* ordered LaRh2Ge1.5Si0.5 in #115, neutral Ge-on-Si antisite (Ge(Si)), 40-atom host supercell: PBEsol DOS within ~0.4 eV of EF 0.607 states/eV per atom
* TaIrCo in #194, (10-10) face, thickness t = 7.3 Å: HSE06 DOS within ~0.2 eV of EF 0.236 states/eV per atom
* AlPd11Sn4 in #40, two solute atoms far from each other: r²SCAN computed electronic gap between occupied and empty levels 0.000 eV
* Ti5Sn in #65, (100) face, thickness t = 4.0 Å: r²SCAN work function 3.83 eV
* ordered Al2In0.5Ga0.5NAs2 in #8: r²SCAN volume per atom 19.1 Å3/atom
* LaAuAs in #156: MGGAC DOS within ~0.4 eV of EF 0.536 states/eV per atom
* Ag8Cu in #162: BEEF-vdW DOS within ~0.2 eV of EF 0.241 states/eV per atom
* FeNi2 in #189, (10-10) face, thickness t = 17.6 Å: HSE12 (remark: doubtful: the cells may be in different spin or electronic states, so their differences needn't come from the stated change) work function 4.34 eV
* AgAl in #123, (110) face, thickness t = 10.1 Å: r²SCAN surface energy per unit area 1.04 J m-2
* Zr4Nb2C3N3 in #12, Bi substitutional on Zr (Bi(Zr)), 1/12 substitution: PBEsol ΔE_sub 7.39 eV
* Hf3Ru4Al in #166, neutral Ru vacancy (V(Ru)) (14-fold site), 32 atoms per supercell, pure elements as reference: HSE06 (remark: doubtful: it includes the strain energy of another functional's geometry) E_form 3.29 eV
* ordered Cd0.375Hg0.5Zn0.125S in #6, neutral S vacancy (V(S)) (site 4 of 8), 32 atoms per supercell, pure elements as reference: PBEsol E_form 1.64 eV
* beta-magnesium molybdate, Au substitutional on Mg (Au(Mg)) (site 2 of 2), 1/4 substitution: BLYP (remark: doubtful: it includes the strain energy of another functional's geometry) ΔE_sub 7.84 eV
* YPtP in #187, (11-20) face, thickness t = 12.2 Å: PET-MAD-S 1.6 (machine-learned potential) surface energy per unit area 1.52 J m-2
* TlMo2O2Cl7 in #2, Sb substitutional on Mo (Sb(Mo)) (5-fold site), 1/8 substitution: DD-RSH-CAM computed electronic gap between occupied and empty levels 3.824 eV, total magnetic moment per cell 7 μ_B
* VW2GeSi5 in #107: HSE06 DOS within ~0.4 eV of EF 0.202 states/eV per atom